Calculated properties

Formula & Space group & Method & Vzz(Ga) [×10²¹ V/m²] & Ga quadrupolar asymmetry parameter ηQ & Unsigned quadrupole coupling constant (QCC) of Ga [MHz] & Highest ν_NQR(Ga) [MHz] & Vzz(Si) [×10²¹ V/m²] & Si quadrupolar asymmetry parameter ηQ \\
\hline
Ni4Ir2GaSi & No. 115 & r2SCAN & -1.73 & 0.00 & 7.14 & 3.57 & -0.67 & 0.00 \\